{"formula": "stack of Pt3Ge on iridium on rhodium (111) at 150 °C under a strain of −2%", "xc": "RPBE", "ε_d [eV]": -2.82, "lowest energy of exchange with the subsurface layer [eV]": 0.66, "adsorption energy (ΔE_ads) for CO [eV]": -0.844}
{"formula": "NaMgH3", "sg": "R-3c", "xc": "DFT-r2SCAN", "density ρ [g/cm^3]": 1.53, "decomposition energy ΔE_d (compound minus competing phases) [meV atom⁻¹]": -14, "cohesive energy E_c [eV/atom]": 2.26}
{"formula": "STF-type SiGeO4 (345 K, 6 bar)", "case": "5% Cl2, balance N2", "xc": "VASP (PBE-D3)", "separation selectivity": 66.0}
{"formula": "AlDyNi", "sg": "P-62m, #189", "xc": "DFT-r2SCAN", "remark": "4f moments left out", "net magnetization [μ_B/atom]": 0.0, "measured": "saturation moment per atom = 2 μB (Fe2P type, polycrystal, 4 K, spontaneous, extrapolated to zero field, magnetisation)"}
{"formula": "Ac3InN", "sg": "Pm-3m, #221", "xc": "r²SCAN+rVV10", "γ (most stable face and termination) [J/m^2]": 0.73, "Φ (lowest-energy face, lowest-energy termination) [eV]": 2.72}
{"formula": "N3TaTh", "sg": "R3c, #161", "xc": "DFT-r2SCAN", "density ρ [g/cm^3]": 11.39, "cohesive energy E_c [eV/atom]": 7.35}
{"formula": "Ru: the Ru(0001) surface with 1 C, 1 Ru and 3 H added, structure 184bef", "xc": "DFT-r2SCAN", "E_rel (start = 0) [eV]": -0.09}
{"formula": "BAs–BP mixed crystal with 20% BP and Be impurities at a density of 10^19.7 cm⁻³ (growth conditions: 900 °C, anion share 0.2)", "xc": "HSE (25% exact exchange, 33% in cubic BN) defect energies in mass action", "decimal logarithm of the hole number density per cubic centimetre": 19.70, "log₁₀ of the solubility C_sol in cm⁻³": 18.95, "chemical potential excess over saturation [eV]": 0.360}
{"formula": "Ta2B", "sg": "I4/mcm", "case": "(101) surface", "xc": "DFT-r2SCAN", "surface energy σ [J/m^2]": 3.4}
{"formula": "ordered Ga0.5Al1.5O3", "sg": "Cm, #8", "xc": "DFT-r2SCAN", "bulk modulus [GPa]": 199}
{"formula": "CsInI2", "sg": "R-3m", "xc": "DFT-HSE06", "calculated bandgap [eV]": 3.1}
{"formula": "AlBW MAB phase", "xc": "r²SCAN+rVV10", "net magnetization [μ_B/atom]": 0.0}
{"formula": "LaNi", "sg": "Cmcm, #63", "xc": "r²SCAN+rVV10", "net magnetization [μ_B/atom]": 0.0}
{"formula": "ordered Mg0.5Hg0.5O", "sg": "R-3m, #166", "xc": "DFT-HSE06", "calculated minimum direct band gap [eV]": 3.65}
{"formula": "Zn in Al9Ga27N36", "xc": "VASP (PBE+U)", "hole capture barrier [eV]": 0.0503, "base-10 logarithm of the hole capture coefficient [cm³/s]": -4.88}
{"formula": "sulfur-doped Al39Ga9N48 subjected to −1% strain", "xc": "HSE (32% exact exchange)", "mixing energy with respect to the strain-free binaries [meV per cation]": 21}
{"formula": "niobium-doped WS2 with a dopant concentration of 10^20.7 cm⁻³, grown at 900 °C and anion share 0.9", "xc": "VASP (PBEsol with hybrid band edges)", "decimal logarithm of the hole number density per cubic centimetre": 20.70, "chemical potential excess over saturation [eV]": 0.197}
{"formula": "BaPd2", "sg": "Imma, #74", "xc": "r²SCAN+rVV10", "calculated bandgap [eV]": 0.0}
{"formula": "PtReRh2", "sg": "P4mm, #99", "case": "(104)-oriented surface", "xc": "RPBE", "E_ads(N) from RPBE [eV]": -0.96, "E_ads(O) from RPBE [eV]": -0.64, "RPBE adsorption energy of N relative to that of O [eV]": -0.32}
{"formula": "half-Heusler CoNbSb", "xc": "DFT-PBEsol", "volume [Å³/atom]": 17}
{"formula": "In3Pt2", "sg": "P-3m1, #164", "xc": "r²SCAN+rVV10", "volume [Å³/atom]": 20}
{"formula": "Be defect in Ga17In19N36 (layer thickness 20 nm)", "xc": "VASP (HSE06 on PBE+U geometries)", "trap level above the valence band edge [eV]": 0.7980, "electron capture barrier ΔE_b [eV]": 0.0139, "log10 of the Shockley–Read–Hall lifetime [s]": -9.81}
{"formula": "Heusler PbPd2Yb", "xc": "DFT (LDA)", "density ρ [g/cm^3]": 13.24, "N(E_F) [per eV per atom]": 1.15}
{"formula": "NaCl-type OSc", "case": "(210)-oriented surface", "xc": "DFT-PBE", "surface energy σ [J/m^2]": 1.2}
{"formula": "GeO2, doped with 10^15.2 cm⁻³ Al, grown at 950 °C with anion share 1 and 10^−1 bar of hydrogen, annealed at 750 °C", "xc": "VASP (PBEsol)", "remark": "hydrogen from H2 or its compound with the anion, whichever gives it the lower chemical potential; an upper limit", "common logarithm of the compensating charge per cubic centimetre": 12}
{"formula": "O4RhV", "sg": "Pnma, #62", "xc": "DFT (LDA)", "density ρ [g/cm^3]": 5.22}
{"formula": "Mo2Ni3Si", "sg": "P63/mmc", "xc": "DFT-r2SCAN", "volume [Å³/atom]": 12}
{"formula": "CaH3Rb", "sg": "Pm-3m, #221", "xc": "DFT-HSE06", "calculated bandgap [eV]": 4.5}
{"formula": "AlCdGaTe4", "sg": "I-4, #82", "xc": "r²SCAN+rVV10", "volume [Å³/atom]": 32}
{"formula": "Ga2NpSi", "sg": "P4/mmm, #123", "case": "(111)-oriented surface", "xc": "RPBE", "E_ads(H) from RPBE [eV]": -0.09, "CO adsorption energy (RPBE) [eV]": -0.80, "ΔE(*H) − ΔE(*CO) (GGA-RPBE) [eV]": 0.72}
{"formula": "ordered MgPtGe0.5Si0.5", "sg": "P21/m, #11", "case": "(100)-oriented surface", "xc": "RPBE", "E_ads(H) from RPBE [eV]": 0.14, "CH3 adsorption energy (RPBE) [eV]": 0.74, "ΔE(*H) − ΔE(*CH3) (GGA-RPBE) [eV]": -0.60}
{"formula": "InNi6Sb", "sg": "P4/mmm, #123", "xc": "DFT-r2SCAN", "remark": "the magnetic order is undecided", "net magnetization [μ_B/atom]": 0.0}